## In$_2$Ba$_3$As$_4$ (Pnnm)
r²SCAN+rVV10 results
distance to the next valence band: 0.13 eV

## AuNaH$_2$ (R$\bar{3}$m)
DFT (r2SCAN) results
distance to the next valence band: 1.34 eV

## Zn$_4$PbSiTeO$_{10}$ (Pnma)
DFT (r2SCAN) results
distance to the next valence band: 0.00 eV

## Ag$_5$TbBa$_2$S$_6$ (C2/m)
DFT (r2SCAN) results
distance to the next valence band: 0.32 eV

## SrCs$_2$GeBr$_6$ (Fm$\bar{3}$m)
r²SCAN+rVV10 results
distance to the next valence band: 0.95 eV

## C$_{31}$H$_{32}$BrN$_3$O$_3$ (P1)
r²SCAN+rVV10 results
distance to the next valence band: 0.04 eV

## C$_{10}$H$_8$CdN$_2$O$_2$S$_2$ (P2$_1$/c)
r²SCAN+rVV10 results
distance to the next valence band: 0.00 eV

## LiAlC$_2$N$_4$ (Pbcn)
DFT (r2SCAN) results
distance to the next valence band: 0.00 eV

## AlAcSr$_2$O$_5$ (I4/mcm)
DFT (r2SCAN) results
distance to the next valence band: 0.00 eV

## IrAsBr$_2$ (P3m1)
r²SCAN+rVV10 results
distance to the next valence band: 0.00 eV

## NaSO$_2$ (P2/c)
DFT (r2SCAN) results
distance to the next valence band: 0.08 eV

## SrHg2O2Cl2 (P21/c)
DFT (r2SCAN) results
distance to the next valence band: 0.00 eV

## ZnCu$_2$O$_4$ (I4$_1$/a)
DFT (r2SCAN) results
distance to the next valence band: 0.02 eV

## KSeBr3 (P21/m)
r²SCAN+rVV10 results
distance to the next valence band: 0.00 eV

## Mg$_3$PbBr$_8$ (R$\bar{3}$m)
r²SCAN+rVV10 results
distance to the next valence band: 0.86 eV

## K2PbSnBr6 (potassium lead tin bromide) (R3)
r²SCAN+rVV10 results
distance to the next valence band: 1.45 eV